At the HSE06 level, a pair made of a carbon atom occupying an oxygen lattice site and a lutetium atom occupying a hafnium lattice site (CO–LuHf) in m-hafnia (charge 0, spin 1/2, on the O site with 3 Hf at a mean 2.08 Å, about C1 symmetry, nucleus: O with 3 Hf at 2.05 to 2.09 Å, 2.76 Å from the atom with the most spin) shows a principal component of A(¹⁷O) with the smallest absolute value of -7.93 MHz, an intermediate-magnitude principal value of the ¹⁷O hyperfine tensor of -8.01 MHz, a ¹⁷O principal hyperfine coupling constant (largest in magnitude) of -21.6 MHz and a core contribution to the ¹⁷O Fermi contact term of 3.50 MHz.